Bi7Ni3GaSiO24 (P2/c) / r²SCAN+U / average volume per atom: 12.0 Å^3/atom
lead ruthenium oxide (Pb3Ru3O11) (Pn-3) / DFT (r2SCAN) / average volume per atom: 12.6 Å^3/atom